Calculated properties

Q: What does GGA-PBEsol give for ordered ZnS₀.₅Se₀.₅ in P3m1 (uniaxial strain ∥ [112̄0]: +3%)?
A: The conduction-band effective mass is 0.13 m_0.